With DFT (r2SCAN), we obtain for Tl2UO2(PO4)2 in P-1 a nearest-neighbour P–O distance of 1.52 Å, a nearest-neighbour U–O distance of 1.77 Å and a nearest-neighbour Tl–O distance of 2.21 Å.
With DFT (r2SCAN), we obtain for Ta2FeAl3 in P6_3/mmc a nearest-neighbour Fe–Al distance of 2.49 Å and a nearest-neighbour Ta–Al distance of 2.92 Å.
With r2SCAN+rVV10, we obtain for Cs2CmCl8 in C2/m a minimum Cl–Cl interatomic distance of 2.08 Å, a d_NN(Cm–Cl) of 2.64 Å and a nearest-neighbour Cs–Cl distance of 3.35 Å.
With r2SCAN+rVV10, we obtain for CsTlAs in C2/m a minimum As–As interatomic distance of 2.46 Å, a nearest-neighbour Tl–As distance of 2.94 Å and a nearest-neighbour Cs–As distance of 3.51 Å.
With DFT (r2SCAN), we obtain for NiIrGa in P3m1 a nearest-neighbour Ir–Ga distance of 2.48 Å, a nearest-neighbour Ni–Ga distance of 2.48 Å and a nearest-neighbour Ni–Ir distance of 2.51 Å.
With r2SCAN+rVV10, we obtain for C15H12S8 in P21/c a nearest-neighbour C–H distance of 1.09 Å, a minimum C–C interatomic distance of 1.35 Å and a nearest-neighbour C–S distance of 1.55 Å.
Calculations on ScInW2O8 in P-3m1 with r2SCAN+U yield a nearest-neighbour W–O distance of 1.74 Å, a nearest-neighbour Sc–O distance of 2.09 Å and a nearest-neighbour In–O distance of 2.93 Å.
With DFT (r2SCAN), we obtain for Sc2Ni6C in P4/mmm a nearest-neighbour Ni–C distance of 1.89 Å and a nearest-neighbour Sc–Ni distance of 2.58 Å.
With DFT (r2SCAN), we obtain for AmTa3O9 in P21/m a nearest-neighbour Ta–O distance of 1.84 Å and a nearest-neighbour Am–O distance of 2.42 Å.
Calculations on PdAgAu4 in P-1 with DFT (r2SCAN) yield a minimum Au–Au interatomic distance of 2.82 Å, a nearest-neighbour Pd–Au distance of 2.82 Å and a nearest-neighbour Ag–Au distance of 2.86 Å.
With DFT (r2SCAN), we obtain for hafnium monosulfide (HfS) in I4_1md a nearest-neighbour Hf–S distance of 2.60 Å.
With r2SCAN+rVV10, we obtain for KPdP in P2_1/c a nearest-neighbour Pd–P distance of 2.29 Å and a nearest-neighbour K–Pd distance of 3.13 Å.
With r2SCAN+rVV10, we obtain for AsI3F6 in P-1 a nearest-neighbour As–F distance of 1.72 Å, a nearest-neighbour I–F distance of 2.65 Å and a minimum I–I interatomic distance of 2.67 Å.
Calculations on La2CoP in Amm2 with DFT (r2SCAN) yield a nearest-neighbour Co–P distance of 2.51 Å, a nearest-neighbour La–P distance of 3.04 Å and a nearest-neighbour La–Co distance of 3.05 Å.
With DFT (r2SCAN), we obtain for HfTi2NiCu2Al3 in Amm2 a nearest-neighbour Cu–Al distance of 2.40 Å, a nearest-neighbour Ni–Al distance of 2.44 Å, a nearest-neighbour Ti–Ni distance of 2.58 Å and a nearest-neighbour Hf–Ni distance of 2.67 Å.
With DFT (r2SCAN), we obtain for BaNi2Ir in R-3m a nearest-neighbour Ni–Ir distance of 2.44 Å and a nearest-neighbour Ba–Ni distance of 2.93 Å.